DFT results

Pb3TeSe2 (P-3m1), (11-20) slab, against: GaAs
functional: r2SCAN+rVV10
ionization potential (semilocal DFT): 4.76 eV
χ (semilocal DFT): 4.02 eV